First-principles data

Ca3PbTe4 in Pmmm / r2SCAN+rVV10 / hole mass (along b) 0.077 m_e / hole mass (along c) 2.6 m_e / hole mass (along a) 2.7 m_e